First-principles data

4H-SiC(000-1):H (1 ML H on the top C layer) after substitution of 6.1 H nm⁻² by F, removal of one surface atom as SiF4(g), lateral cell area of 0.98 nm² | RPBE//r2SCAN+rVV10 (remark: not checked against measurements; a rebuilt layer, which a real surface needn't reach; an upper bound; on the hexagonally stacked one of this polytype's two terraces) | energy required for removal at the least strongly held site found, any ligands being taken from the surface 7.91 eV
the gas-phase ligand exchange WBr5 + SiH3N(CH3)2 → W(N(CH3)2)Br4 + SiH3Br | PW6B95-D3(BJ)//ωB97X-D3(BJ) (ωB97X-V for some structures) (remark: not checked against measurements; strong spin-orbit coupling is left out) | enthalpy of activation at 298 K (doublet pathway, from separated reactants) -2.5 kJ/mol
HfO2 (amorphous), one triplet O2 molecule | r2SCAN+rVV10 (remark: not checked against measurements; a learned potential made the glass; the search can miss sites where the gas takes an electron or reacts; in some cells the gas is partly an ion, which semilocal DFT favours, or some of the gas's spin passes to the glass) | binding energy at the deepest site in the host (free gas as zero, negative if bound, median across 5 cells) 1.04 eV | solution energy E_sol including ZPE at the lowest-energy site (vs. the free gas, negative = bound, median of 5 cells) 1.10 eV
α-Al2O3 (R-3c), Tc on Al's site, charge +1, spin 3/2, about C3 symmetry, nucleus: O with 3 Al at 1.88 to 2.05 Å and 1 Tc at 2.00 Å, 2.0 Å from the atom with the most spin, mean of 3 alike | HSE06 | isotropic part of the ¹⁷O hyperfine tensor -1.02 MHz | electron–nuclear dipolar coupling constant T for ¹⁷O (A∥ = A_iso + 2T) 2.07 MHz | C_Q(¹⁷O) 2.79 MHz | asymmetry parameter η 0.63 | atomic spin population (Voronoi partitioning) 0.065 electrons | p-orbital spin population in the atom's PAW sphere 0.028 electrons
titanium nitride (Fm-3m), vacancy-mediated Sn diffusion, occupying the N lattice site, associated with a missing N atom | optB86b-vdW on r2SCAN geometries (remark: not checked against measurements; activation energies built on it missed their lab check) | migration barrier in all three dimensions 3.08 eV | E_saddle,max (solute hops) − E_min (solute–vacancy pair) 1.72 eV
amorphous HfO2 film on a monolayer of WS2, O atom (bonded to 3 Hf at 2.02 to 2.20 Å; 2.2 Å from the defect's centre; 4.1 Å into the amorphous HfO2 from the interface) at an O vacancy (charge +2; 3.2 Å into the amorphous HfO2 from the interface) in a stack | r2SCAN ΔSCF on HSE06+D3(BJ) geometries (remark: atoms' shifts narrowly missed their lab check; one small model of the interface) | ΔE_B(O 1s) referenced to the average line position inside the a-HfO2 layer without the defect 0.81 eV
O vacancy with Mg in place of Hf beside it near the interface of amorphous HfO2 on amorphous SiO2, d_int = 1.2 Å (in a-HfO2, from interface #1) | TASK (remark: one site in one model; a metastable level in HSE06; the glass itself may hold the carrier; a nearby site is lower; a lower state of another sort isn't counted; the same calculation in HSE06 missed its lab check) | (0/-1) charge transition level above the VBM of amorphous HfO2 4.55 eV
reaction SiH2Cl2* → SiH2Cl* + Cl* on Si-terminated IrSi(011) (axes b < a < c) precovered with 7.6 Si per nm², simulation cell of 1.57 nm² in the surface plane | harmonic transition-state theory on optB88-vdW//rev-vdW-DF2 (remark: the same calculation in rev-vdW-DF2 missed its lab check on clean surfaces' barriers) | base-10 logarithm of the forward reaction rate constant in s⁻¹ at 200 °C 6.6 | base-10 logarithm of the forward reaction rate constant in s⁻¹ at 300 °C 7.5 | base-10 logarithm of the forward reaction rate constant in s⁻¹ at 400 °C 8.1 | common logarithm of the reaction probability per molecule striking the surface from the gas at 300 °C -4.1
γ-InSe (R3m), Sn on Se's site, on the 3a site with 3 In neighbours at a mean 2.65 Å | HSE06 (remark: a charge may not be stable) | (+2/0) charge transition level above the VBM 0.15 eV | (+2/0) charge transition level below the CBM 1.00 eV
Si dangling bond (backed by two O and one Si) with B in place of the Si near the interface of SiO2 on Si(111), d_int = 1.4 Å (in a-SiO2, from interface #1) | HISS (remark: one site in one model; one charge is only metastable; includes a wider rearrangement of the stack; its depth differs with its charge; the same calculation in HSE06 missed its lab check) | +2/0 CTL with respect to the VBM of Si -0.70 eV
(110) facet of CuCl, reaction Cu* + Cl* + HBr(g) → CuBr* + HCl(g) at a top Cu atom (originally bonded to 3 Cl), lateral cell area of 1.60 nm² | ωB97M-V//r2SCAN+rVV10 (remark: not checked against measurements; the whole slab distorted, so it may not be the real surface) | reaction energy for uptake of the ligand -0.25 eV
amorphous Ga-Zn-O with Ga:Zn = 1:5, Zn atom (bonded to 4 O at 1.92 to 2.05 Å) (the higher in coupling of 2 such), pristine, quenched model 6 | r2SCAN with semicore states (remark: such values missed their lab check; a learned potential made the glass) | ⁶⁷Zn quadrupolar coupling constant C_Q 19.6 MHz
unpassivated (010) face of β-Ga2O3, ordered monolayer of the alcohol C12H26O (R-OH → RO* + H*, R = dodecyl, H* on a surface anion), Γ = 1.46 molecules nm⁻², 1/cell | BEEF-vdW on rev-vdW-DF2 geometries (remark: this kind of calculation missed its lab check; such changes were mostly too negative; includes a rearrangement of the surface) | work function change upon coating (vacuum level shift, no band bending) -0.10 eV
Cl loss from Al(CH3)2Cl* to give Al(CH3)2* and Cl* on the Al-terminated (110) facet of Al3Ti already carrying 6.4 I adatoms per nm², simulation cell of 1.4 nm² in the surface plane | rev-vdW-DF2 (remark: this method missed its lab check on clean surfaces' barriers; the surface itself rearranges; the layer rearranges into a lower form than its reference; an adsorbed state may be short-lived; the layer has a lower arrangement that the search missed; the saddle has no imaginary mode on a rigid slab; counts from the reactant's rearranged layer; the top may be too high, as its layer is in a higher form than the reactant's) | activation barrier relative to the adsorbed reactant 0.76 eV
amorphous In-Ga-O with In:Ga = 3:1, In atom (bonded to 5 O; to 6 O without the defect; 3.87 Å from the defect) at interstitial H (charge -1; as H on metal; nearest metals In at 1.8 Å, In at 2.0 Å, Ga at 2.9 Å, In at 3.1 Å and In at 3.3 Å) | r2SCAN (remark: such values missed their lab check, which had only other elements; a learned potential made the glass; usually not the lowest form at this charge) | ¹¹⁵In NQCC (C_Q) -240 MHz | electric field gradient asymmetry parameter 0.60
tetragonal BaTiO3 (P4mm), Cd on Ti's site, with the pure elements as reservoirs | r2SCAN with HSE06 band edges (remark: the perfect host is probably unstable at 0 K; not checked against measurements) | formation energy for E_F in the middle of the band gap 7.58 eV | most stable charge state with the Fermi level at midgap -2 e
amorphous In-Ga-Zn oxide (In:Ga:Zn = 1:2:1), O atom (bonded to 2 In and 2 Ga; 2.92 Å from the defect) at an O vacancy holding one H (charge +1; as H on metal; the missing O was bonded to 1 In, 1 Ga and 1 Zn; nearest metals Zn at 2.0 Å, Ga at 2.0 Å, In at 2.9 Å, Ga at 3.1 Å and Ga at 3.2 Å) | r2SCAN (remark: such values missed their lab check; a learned potential made the glass) | C_Q(¹⁷O) 2.78 MHz | electric field gradient asymmetry parameter 0.43
rocksalt lead selenide (Fm-3m), As at an interstitial site (As_i) | DD-RSH-CAM | shortest As–Se bond length, q = +3 2.50 Å | shortest As–Se bond length, q = +1 2.54 Å | shortest As–Se bond length, q = -1 2.32 Å
SiH3Cl on the Si-terminated (10-12) surface of TaSi2 precovered with 15.7 F/nm², simulation cell of 1.53 nm² in the surface plane | optB88-vdW//rev-vdW-DF2 (remark: the same calculation in rev-vdW-DF2 missed its lab check on clean surfaces; the surface itself rearranges; the layer rearranges into a lower form than its reference; an adsorbed state may be short-lived; it may split as it lands; the layer has a lower arrangement that the search missed; the search may have missed a lower arrangement of the layer; may include a further rebuilding of the surface) | ΔE_ads (negative for stable adsorption) -0.51 eV
HfO2/SiO2/Si(110), Hf atom (bonded to 6 O at 1.97 to 2.34 Å and 1 H at 2.03 Å; bonded to the added H; 1.2 Å into the amorphous HfO2 from the SiO2/HfO2 interface nearest the channel's lower face) at interstitial H (charge -1; 0.6 Å into the amorphous SiO2 from the SiO2/HfO2 interface nearest the channel's lower face) in a stack | HSE06 ΔSCF (remark: atoms' shifts narrowly missed their lab check; one small model of the interface; without the defect, a final state kept from drawing electrons into an empty level; a final state kept from drawing electrons into an empty level; the frozen core made Hf's shifts 21% too large in test molecules) | ΔE_B(Hf 4f) relative to the same atom in the defect-free system -0.67 eV
zinc telluride, Fe-on-Zn substitution (Fe_Zn), charge-neutral, N↑ − N↓ = 4 | r2SCAN + T-matrix and Boltzmann transport (remark: this method missed its lab check; leaves out scattering by the defect's spin or reorientation) | lattice heat conductivity for 1 × 10¹⁷ defects per cubic centimetre at 300 K 18.1 W/(m·K) | κ_L at 300 K with 1 × 10¹⁸ defects/cm³ 18.1 W/(m·K) | phonon contribution to the thermal conductivity at 300 K with 1 × 10¹⁹ defects per cm³ 18.0 W/(m·K) | phononic thermal conductivity at 300 K with 1 × 10²⁰ defects per cubic centimeter 17.0 W/(m·K) | κ_L at 300 K with 1 × 10²¹ defects/cm³ 12.2 W/(m·K)
wurtzite AlN (P63mc), Zn on Al's site next to Zr on Al's site, charge -1, spin 1/2, about Cs symmetry, nucleus: N with 3 Al at 1.86 to 1.87 Å and 1 Zr at 2.26 Å, 2.26 Å from the atom with the most spin | DD-PBE0 on HSE06 geometries | isotropic part of the nitrogen-14 hyperfine tensor -2.69 MHz | dipolar hyperfine coupling T of ¹⁴N (A∥ = A_iso + 2T) 1.42 MHz | ¹⁴N nuclear quadrupole coupling constant 0.30 MHz | atomic spin population (Voronoi partitioning) 0.051 electrons
reaction Ru(tmm)(CO)3* → Ru(CO)3* + tmm* on Al-terminated RuAl(100) precovered with 14.9 Al per nm², 1.61 nm² cell, tmm: trimethylenemethane | harmonic transition-state theory on rev-vdW-DF2 (remark: this method missed its lab check on clean surfaces' barriers; the surface itself rearranges; an adsorbed state may be short-lived; the barrier may be far too high, as the path may not begin at the reactant's lowest pose; the layer is metastable; the path may rise further; only an estimate, as no saddle converged; may be too fast, as any rise to the separated fragments isn't counted) | base-10 logarithm of the forward reaction rate constant in s⁻¹ at 200 °C 4.2 | base-10 logarithm of the forward reaction rate constant in s⁻¹ at 300 °C 5.8 | base-10 logarithm of the forward reaction rate constant in s⁻¹ at 400 °C 6.9
HCOOH* decomposition to HCOO* + H* over Rh(111) in the presence of coadsorbed ethylcyclopentadienyl (EtCp) at 1.9 nm⁻², simulation cell of 1.57 nm² in the surface plane | RPBE//rev-vdW-DF2 | reverse activation barrier from the separately adsorbed products 0.96 eV
Al(C2H5)2Br adsorbed on Al-terminated D023-ZrAl3(110) | optB88-vdW//rev-vdW-DF2 (remark: the same calculation in rev-vdW-DF2 missed its lab check on binding energies; some starts fell apart, so it may be short-lived) | harmonic free energy of adsorption at 10 Pa and 200 °C -0.31 eV | harmonic free energy of adsorption at 10 Pa and 300 °C -0.03 eV | harmonic free energy of adsorption at 10 Pa and 400 °C 0.24 eV
nitrogen incorporated in place of oxygen in an amorphous In-Ga-O network (In-to-Ga ratio of 1 to 5), site-averaged | r2SCAN (remark: a learned potential made the glass; not checked against measurements, and a related check on crystals missed; a single hole may be bound too weakly) | (+1/0) charge transition level below the CBM 1.19 eV | (0/-1) charge transition level below the CBM 0.81 eV | (+1/0) charge transition level above the VBM 0.84 eV | (0/-1) charge transition level above the VBM 1.22 eV
pristine Ir(111), band of the antisymmetric Pt-C stretch of CH3 bonded to Pt (2 modes per cell) at the reacting site after the step Pt(MeCp)Me3 → C9H15Pt* + H* (Pt(MeCp)Me3 dissociates at a C-H bond of the ring's methyl), lateral cell size 1.0 nm² | r2SCAN+rVV10 (remark: such values missed their lab check in r2SCAN+rVV10; the product may have lower forms) | intensity-weighted centroid of the harmonic frequencies 554 cm-1 | harmonic vibrational frequency upon H-to-D isotopic substitution 507 cm-1
vapor-phase ligand metathesis of MoF5 with BCl3 giving MoClF4 and BCl2F | transition-state theory with Eckart tunneling on ωB97M-V//ωB97X-D3(BJ) (remark: not checked against measurements; overstated, as the saddle lies below the reactants) | log10(k_∞/k_coll) at 100 °C -3.4 | log10(k_∞/k_coll) at 200 °C -3.9 | log10(k_∞/k_coll) at 300 °C -4.2 | log10(k_∞/k_coll) at 400 °C -4.3
first transition state in the aqueous cleavage of the Si-O bond of SiF3-OAl(OH)2(H2O) (a cluster model of a silicate of Al) by F⁻, 3 further explicit waters, etchant at 1 mol/L, associative path; at this point: Si-F forms | B3LYP-D4/C-PCM | internuclear distance of the scissile Si–O bond to the leaving group 1.576 Å | imaginary frequency magnitude 144 cm-1 | forming Si–F bond distance 2.323 Å | angle between the forming bond and the leaving-group bond 85 degrees
perovskite-phase SrTiO3 with Ba occupying 1 of the Sr sites and Zr occupying 1 of the Ti sites in 8 formula units, one quasi-random cell, stress-free, space group R3 | r2SCAN+rVV10 (remark: not checked against measurements) | calculated band gap 2.6 eV
a single Mg adatom on bare InP(110) | transition-state theory on rev-vdW-DF2 with r2SCAN+rVV10's prefactor (remark: the same calculation in r2SCAN+rVV10 missed its lab check on barriers; the adatom is metastable, as it's lower once it enters or rearranges the surface; the prefactor is assumed, and may be tenfold off) | Γ_hop per path in the easiest direction at 25 °C 28 s⁻¹ | Γ_hop per path in the easiest direction at 100 °C 5500 s⁻¹ | Γ_hop per path in the easiest direction at 250 °C 2.2e+06 s⁻¹ | Γ_hop per path in the easiest direction at 400 °C 6.2e+07 s⁻¹
HCOO on Ru(10-15) with 8.9 preadsorbed O atoms per nm², simulation cell of 1.35 nm² in the surface plane | rev-vdW-DF2 (remark: this method missed its lab check on clean surfaces; the search may have missed a lower arrangement of the layer) | formation energy w.r.t. H2O(g) + CH4(g) + H2(g) 0.96 eV | shift in adsorption energy vs. the clean surface (positive if weaker) 0.91 eV